Simulation summary

Q: What does r²SCAN ΔSCF on r²SCAN+rVV10 geometries give for a surface Zr atom (bonded to 6 O, and to S of the adsorbate; 1.3 Å below the adsorbate-free surface's top heavy atom) beside intact adsorbed BuSH on hydroxylated m-ZrO$_{2}$($\bar{1}$11) at a bridging OH coverage of 4.5 nm⁻² (at a coverage of 0.75/nm²) (remark: its lab check passed, but had no case like this; its calibration, in a metal, may not carry over; at best metastable, as a reacted form is lower; a bond of the surface opens; less sure for a transition metal in a compound)?
A: The Zr 3d5/2 binding energy (referenced to the vacuum level of the adsorbate-free surface, calibrated to one measured line) is 186.25 eV.

Task: estimate the LAK on r²SCAN geometries result for an O atom (of a hydroxyl; neighbours Zn at 1.92 Å (which has 4 O), Zn at 2.01 Å (4 O), Zn at 2.09 Å (5 O); H at 1.038 Å; 1.04 Å from the defect) at interstitial H (charge -1; as a hydroxyl; nearest metals Zn at 2.2 Å, Zn at 2.4 Å, Zn at 2.4 Å, Zn at 2.5 Å and Zn at 2.6 Å) in amorphous Ga-Zn-O with Ga:Zn = 1:2 (remark: such values missed their lab check; a learned potential made the glass; metals trap two of the electrons, and in HSE06 such forms are almost never as stable as charge +1; includes a lasting rearrangement of the glass).
Answer: C_Q(¹⁷O) 3.43 MHz and electric-field-gradient (EFG) asymmetry η 0.35

Q: What does r²SCAN with a full core hole give for an O atom (neighbours Ga at 1.80 Å (which has 4 O), Ga at 1.86 Å (4 O), Ga at 2.27 Å (4 O); 2.59 Å from the defect) at an O vacancy (charge 0; the missing O was bonded to 2 In and 1 Ga; nearest metals Ga at 1.4 Å, In at 2.0 Å, In at 2.0 Å, Ga at 3.1 Å and Zn at 3.1 Å) in amorphous InGaZnO4 of low density (4.75 g/cm³) (1 eV broadening, energy scale calibrated to ZnO's measured peak) (remark: such values missed their lab check; a learned potential made the glass)?
A: The O K-edge absorption onset at a cross section of 0.25 Mb is 531.54 eV, the center of gravity of the O K-edge absorption from 528 to 548 eV is 538.22 eV, the photon energy of the 1st of 2 absorption maxima at the oxygen K edge is 534.3 eV and the O K-edge XAS peak position (peak 2 of 2) is 537.5 eV.

Task: estimate the hybrid DFT (HSE06) result for Mg on Si's site next to interstitial H in 4H-SiC (P63mc) (in its lowest form at each charge) (remark: not checked against measurements).
Answer: acceptor level (0/-1) above E$_{v}$ 0.72 eV, shift per unit pressure of the (0/-1) defect level measured from the valence band edge, E$_{T}$ − E$_{V}$ 1 meV/GPa and pressure coefficient of the depth of the (0/-1) charge transition level below the conduction band edge 1 meV/GPa

Task: estimate the DFT (r2SCAN) result for a Se dopant on a N site (Se$_{\mathrm{N}}$) in monoclinic ScAl$_{7}$N$_{8}$ (Cm) (alloy with ordered site occupancy, 2a crystallographic site with 4 adjacent aluminum atoms, 1.94 Å away on average).
Answer: r$_{min}$(Se–Al), charge state q = +1 2.30 angstrom, Δr(Se) from the lattice site, q = +1 0.09 angstrom, r$_{min}$(Se–Al), charge state q = 0 2.33 angstrom and Δr(Se) from the lattice site, q = 0 0.12 angstrom

Task: estimate the ωB97M-V//ωB97X-D3(BJ) result for the gas-phase dissociative ionization e⁻ + Cu(acac)(PMe3) → Cu(PMe3) + acac⁺ (rearranged) + 2 e⁻ (acac: acetylacetonato) (remark: not checked against measurements).
Answer: 0 K thermochemical threshold energy 12.65 eV

Task: estimate the DD-r²SCAN result for interstitial Al in α-Al2O3 (R-3c) (net spin 0 μB at charge +3 and 1 μB at charge +2) (remark: one charge is never the lowest (negative U); from an extrapolated curve; such values missed their lab check).
Answer: reorganisation energy λ for q = +2, starting at the q = +3 equilibrium geometry 3.27 eV and Huang–Rhys factor S for relaxation in charge state +2 from the geometry of charge state +3 53

Task: estimate the DD-PBE0 result for a substitutional fluorine impurity (F_O) in an amorphous oxide of In and Zn in the atomic ratio 1:5 (4-fold O site, pre-defect distances 2.00/2.11 Å to Zn and 2.15/2.21 Å to In) (remark: a learned potential made the glass; not checked against measurements; one site in one model).
Answer: Fermi level, counted upwards from the conduction band minimum, at which the ion takes two electrons and parts into a neutral O vacancy and a distant ion (charge +1) 0.36 eV

Q: What does r²SCAN with a full core hole give for an O atom (neighbours In at 2.06 Å (which has 6 O), In at 2.08 Å (4 O), In at 2.16 Å (5 O)) in amorphous In-Ga-Zn oxide (In:Ga:Zn = 2:1:2) (defect-free, quenched sample 7, 1 eV broadening, energy scale calibrated to ZnO's measured peak) (remark: such values missed their lab check; a learned potential made the glass)?
A: The O K-edge absorption onset at a cross section of 0.25 Mb is 531.28 eV, the center of gravity of the O K-edge absorption from 528 to 548 eV is 538.22 eV, the photon energy of the 1st of 2 absorption maxima at the oxygen K edge is 532.7 eV and the O K-edge XAS peak position (peak 2 of 2) is 536.0 eV.

Task: estimate the rev-vdW-DF2 result for CuI adsorbed on Al-terminated θ-CuAl2(001) precovered with 3.4 CH3CH(CH2)CH3 per nm² (1.46 nm² cell) (remark: this method missed its lab check on clean surfaces; the surface itself rearranges).
Answer: adsorption energy ΔE$_{ads}$ (exothermic negative) -3.25 eV and change in adsorption energy relative to the clean surface (positive = weaker binding) -0.06 eV

Task: estimate the r²SCAN molecular dynamics result for a recoiling Al atom in AlSb (F-43m) (bonded to 4 Sb, 144-atom cell at 0 K, kicked about 3° off [-1-1-1], 68° from pointing at a bonded neighbour, on a line that passes 2.3 Å from the Sb atom 4.6 Å ahead, one trajectory after a recoil of 24.8 eV).
Answer: kinetic energy of the primary knock-on atom at 3.39 fs 24.26 eV, kinetic energy of the primary knock-on atom at 5.1 fs 23.83 eV, kinetic energy of the primary knock-on atom at 7.7 fs 23.23 eV, kinetic energy of the primary knock-on atom at 11.21 fs 22.60 eV, kinetic energy of the primary knock-on atom at 16.56 fs 21.71 eV and kinetic energy of the primary knock-on atom at 23.91 fs 19.88 eV

Q: What does PBE0-D3(BJ)/SMD//B3LYP-D4 give for the aqueous cleavage of the Si-Br bond of Si(SiH3)3-Br (a cluster model of silicon after a halogen's etch) by HO2⁻ (keeping its O-O bond) (3 further explicit waters, etchant at 1 mol/L, associative path) (remark: this method missed its lab check)?
A: The ΔG of the adduct intermediate with respect to the separate reactants at 25 °C is -53.1 kJ mol⁻¹.

Task: estimate the PBEsol on HSE06 geometries result for F on O's site next to a vacancy of O in HfSiO4 (I41/amd) (charge 0, spin 1/2, about Cs symmetry, nucleus: Hf with 6 O at 2.09 to 2.26 Å and 1 F at 2.27 Å, 3.05 Å from the atom with the most spin) (remark: this charge is never the stable one).
Answer: ∫(ρ↑ − ρ↓) dV over the atom's Voronoi cell 0.163 electrons

Q: What does DFT (r2SCAN) give for cubic BN (F-43m) with Ge on 1.56% of the N sites (1.3×10²¹ cm⁻³) (periodic array of neutral dopants, at the undoped r2SCAN lattice, site symmetry 3m, no spin-orbit coupling) (remark: not checked against measurements; another form is close in energy, and other methods may prefer it)?
A: The lowest majority-spin CBM sublevel shift (doped minus undoped) is -0.068 eV, the spectral weight carried by the lowest component of the split majority-spin conduction band edge is 32 %, the ΔE on doping (2nd-lowest sublevel of the split CB edge, majority spin) is 0.037 eV and the share of spectral weight in the second-lowest sublevel of the split CBM, majority spin is 66 %.

Q: What does PBEsol on HSE06 geometries give for a Rh dopant on a Zn site (Rh$_{\mathrm{Zn}}$) in wurtzite zinc oxide (P6$_{3}$mc) (charge +2, spin 1/2, about Cs symmetry, nucleus: Zn with 4 O at 1.92 to 2.09 Å, 3.0 Å from the atom with the most spin, mean of 2 alike) (remark: the isotropic part lacks core polarization)?
A: The ⁶⁷Zn isotropic hyperfine interaction A$_{iso}$ is -2.47 MHz and the ⁶⁷Zn anisotropic hyperfine constant b (A∥ = a + 2b) is 0.16 MHz.

Q: What does PBEsol ΔSCF on r²SCAN geometries give for a defect pair of the O self-interstitial and a Zr dopant on an In site (O$_{\mathrm{i}}$–Zr$_{\mathrm{In}}$) in c-indium oxide (charge -1, on the In site with 6 O at 2.13 to 2.23 Å, atom: In with 7 O at 2.14 to 2.58 Å, 2.1 Å from the defect) (remark: such values missed their lab check, which had only other elements)?
A: The In 3d XPS chemical shift vs. the equivalent site in the defect-free crystal is -0.53 eV and the In 3d binding energy minus its site-averaged value in the defect-free lattice is -0.52 eV.